DFT results

formula	space group	case	functional	mean distance from Cr to its 4 nearest neighbours [Å]	mean distance from W to its 4 nearest neighbours [Å]
CrWMn2O8	C2/m	2 + 2 superlattice	DFT-r2SCAN	1.669	1.780